| Compound | Symmetry | Case | Method | Remark | Result |
|---|---|---|---|---|---|
| polar orthorhombic (Pca21) HfO2 with Cr on 12.5% of the cation sites and compensating vacancies on 3.12% of the O sites | - | stress-free, one quasi-random Hf28Cr4O62 cell, uniform polarization reversal with oxygen crossing the cation planes, through Pbcm | r²SCAN+rVV10 | this method missed its lab check; includes an atom's hop to another site; real films switch at far lower fields | forward intrinsic coercive field (maximum-slope estimate from the switching path) 23.0 MV/cm; ideal coercive field from the steepest point of the switching energy profile, backward 24.1 MV/cm |
| α-cristobalite SiO2(101) surface with 4.9 single silanol groups per nm² | - | band of the Si-O stretch of OH bonded to Si (mixed with the bend of OH bonded to Si; motion of the slab's own bonds; 5 modes per cell) at the reacting site before the step O-H* + Si(nPr)Cl3 → O-Si(nPr)Cl2* + HCl, cell area 1.6 nm² | DFT (PBEsol) | - | average length of the stretching bonds 1.641 Å |
| a P vacancy near the interface of pseudomorphic In0.5Ga0.5P on GaAs(001) | - | 0.7 Å into the In0.5Ga0.5P from interface 1, at a site bonded to 3 Ga + 1 In | HISS | one site in one model; not converged with the cell's size; the same calculation in HSE06 missed its lab check | 0/-1 CTL relative to the GaAs VBM 0.94 eV |
| anation of aqueous [InI(H2O)5]²⁺ by I⁻ yielding [InI2(H2O)4]⁺ + H2O | - | - | ωB97M-V/C-PCM//B3LYP-D4 with no outer waters | the same calculation in ωB97M-V/SMD missed its lab check | log10 of the stability constant at 25 °C 9.8 |
| Pd2Si | P-62m | interstitial Si | DFT (r2SCAN) | not checked against measurements; a lower path may exist; the crystal distorts easily, so it may depend on the cell | activation volume of migration in the basal plane 9.9 Å³; unstable-mode frequency (magnitude) at the saddle point for a jump in the ab plane 2.2 THz |
| GaP (gallium monophosphide) | - | gallium-site rhenium, most favourable atomic arrangement for each defect charge | hybrid DFT (HSE06) | not checked against measurements | change in defect formation energy at -1.5% volumetric strain under hydrostatic deformation, charge state -1, Fermi level at the VBM -17 meV; change in defect formation energy at +1.5% volumetric strain under hydrostatic deformation, charge state -1, Fermi level at the VBM 16 meV; formation energy relative to the unstrained crystal at -2% biaxial strain in the (001) plane, most stable orientation, defect charge -1, Fermi energy at the valence band edge -154 meV; formation energy relative to the unstrained crystal at +2% biaxial strain in the (001) plane, most stable orientation, defect charge -1, Fermi energy at the valence band edge -169 meV; change in defect formation energy at -1% strain under uniaxial stress along [110] for charge state -1, most favorable orientation, Fermi level at the VBM -81 meV; change in defect formation energy at +1% strain under uniaxial stress along [110] for charge state -1, most favorable orientation, Fermi level at the VBM -60 meV |
| alpha-aluminium oxide | - | aluminum-site beryllium, charge +2, spin 3/2, about C3 symmetry, nucleus: O with 3 Al at 1.89 to 2.00 Å, with the most spin, mean of 3 alike | hybrid DFT (HSE06) | - | ¹⁷O Fermi contact term -18.0 MHz; axial component of the ¹⁷O hyperfine tensor, (A∥ − A_iso)/2 -39.5 MHz; ¹⁷O nuclear quadrupole coupling e²Qq/h -12.3 MHz; η_EFG 0.14; N↑ − N↓ in the atom's Voronoi cell 0.781 electrons; s-orbital spin population in the atom's PAW sphere 0.012 electrons |
| pristine (110) facet of Nb | - | ordered monolayer of the thiol C18H38S (R-SH → RS* + ½ H2, R = octadecyl), 5.21 molecules/nm², 2 per cell | BEEF-vdW on rev-vdW-DF2 geometries | not checked against measurements | ΔE_rxn per molecule (vs uncoated surface + gas, negative if favourable) -3.40 eV; substrate work function before coating 4.68 eV |
| monoclinic zirconium oxide | - | complex formed by zirconium-site scandium and zirconium-site titanium, charge 0, spin 1/2, about C1 symmetry, nucleus: O with 3 Zr at 2.04 to 2.18 Å, 2.9 Å from the atom with the most spin | hybrid DFT (HSE06) | a lower, rearranged state exists | principal component of A(¹⁷O) with the smallest absolute value 0.55 MHz; intermediate-magnitude principal value of the ¹⁷O hyperfine tensor 0.90 MHz; oxygen-17 hyperfine interaction tensor eigenvalue farthest from zero -14.2 MHz; core-polarisation term of the isotropic ¹⁷O HFCC 4.12 MHz |
| the reaction ZrI4* + AlCl2* → AlCl2I* + ZrI3* on Al-terminated D023-ZrAl3(110) | - | - | harmonic transition-state theory on RPBE//rev-vdW-DF2 | - | base-10 logarithm of the per-site forward rate constant in s⁻¹ at 200 °C and unit coverages 8.1; base-10 logarithm of the per-site forward rate constant in s⁻¹ at 300 °C and unit coverages 8.9; base-10 logarithm of the per-site forward rate constant in s⁻¹ at 400 °C and unit coverages 9.4; log10 of the reverse rate constant in s⁻¹ at 300 °C, per site at unit coverages 9.7 |
| Al(CH3)3* → Al(CH3)2* + CH3* on the (110) face of IrAl, Al/Ir-terminated, with 2.9 PF3 nm⁻² preadsorbed | - | surface cell area 1.02 nm² | RPBE//rev-vdW-DF2 | no saddle, as the path falls straight to the products | barrier along the proposed path, relative to the gas-phase reactant 0.36 eV |
| cubic Y2O3 | Ia-3 | Bi on Y's site, charge +1, spin 1/2, on the Y site with 6 O at a mean 2.28 Å, about S6 symmetry, nucleus: O with 1 Bi at 2.26 Å and 3 Y at 2.29 to 2.37 Å, 2.26 Å from the atom with the most spin, mean of 6 alike | hybrid DFT (HSE06) | this charge is never the stable one | principal component of A(¹⁷O) with the smallest absolute value -20.1 MHz; intermediate-magnitude principal value of the ¹⁷O hyperfine tensor -20.3 MHz; oxygen-17 hyperfine interaction tensor eigenvalue farthest from zero -80.9 MHz; core-polarisation term of the isotropic ¹⁷O HFCC 16.6 MHz |
| amorphous Ga-Zn mixed oxide with a molar Ga-to-Zn ratio of 1:1 | - | Ga atom (bonded to 4 O; 3.39 Å from the defect) at an O vacancy holding two H (charge +2; as one H on metal and a hydroxyl; the missing O was bonded to 2 Ga and 1 Zn; nearest metals Ga at 1.8 Å, Zn at 2.2 Å, Ga at 2.9 Å, Zn at 3.1 Å and Ga at 3.2 Å) | DFT (r2SCAN) | not checked against measurements; a learned potential made the glass; without the cell's charged background, about 0.2 eV higher per unit of positive charge; with the core hole its sign may differ | initial-state gallium 1s core-electron binding energy minus its mean value in the film without defects 0.21 eV; initial-state Ga 1s core-level shift (CLS) from the same atom's binding energy in the pristine structure -0.01 eV |
| NiAl | Pm-3m | C-O pair (C off-centre on a vacant Ni site and O off-centre on a vacant Ni site), CsCl type structure, 108-site supercell, 2.76 Å apart, on lattice sites 2.86 Å apart, sharing 2 host neighbours, C beside 1 Ni and 4 Al, O beside 4 Al and 1 Ni | RPBE on rescaled r²SCAN geometries | not checked against measurements; the lone C has another site of nearly the same energy; may include binding to the vacancies beside the guests | binding energy (positive for attraction) 0.368 eV |
| interstitial O in amorphous In-Zn-O with an In/Zn atomic ratio of 1/5 | - | averaged over sites | HSE06 + transition-state theory with r²SCAN prefactors | a learned potential made the glass; not checked against measurements; it may sooner change its charge at most sites; a lower hop is often missed | log10 of the lowest-barrier rate, s⁻¹, for relocating the O-O bond onto another O pair, charge state 0, T = 100 °C -5.4; log10 of the lowest-barrier rate, s⁻¹, for relocating the O-O bond onto another O pair, charge state 0, T = 250 °C -0.1; log10 of the lowest-barrier rate, s⁻¹, for relocating the O-O bond onto another O pair, charge state 0, T = 400 °C 2.9 |
| amorphous InGaZnO4 surface carrying 6.9 × 10¹⁴ OH/cm² | - | band of the O-H stretch of hydrogen-bonded OH bonded to Ga and In (one mode per cell) at the reacting site before the step O-ZrCl3* + H2O → O-ZrCl2(OH)* + HCl (earlier: ZrCl4 binds at O-H and loses Cl as HCl), cell area 1.2 nm² | rev-vdW-DF2 | not checked against measurements; one small patch, and a learned potential made the glass; other bonds also changed, which the equation doesn't show | infrared intensity per cell for polarization perpendicular to the surface 9.8 km/mol |